Simulation summary

Within r2SCAN+D3(BJ), NbW3S4Se4 (space group P-6m2) ((0001) biaxial strain, ε = -2%) is found to have a density of states within about 0.4 eV of the Fermi level of 0.236 states/eV per atom, an energy relative to the unstrained cell of 13.57 meV/atom and a mean in-plane stress, positive in tension of -5.563 GPa.

Within DFT-PBEsol, Cu4Hg2SnGeSe8 (space group Amm2) (strained +1.5% in shear between [010] and [100]) is found to have an energy relative to the unstrained cell of 0.191 meV/atom and a shear stress of 0.185 GPa.